Simulation summary

Within r2SCAN, the (001) facet of tungstic oxide (WO<sub>3</sub>) [Pbcm] is found to have a surface energy γ of 2.0 J/m^2. Within r2SCAN, Hg<sub>2</sub>Zr<sub>3</sub>C<sub>2</sub> [R-3m] is found to have a bulk modulus B of 126 GPa.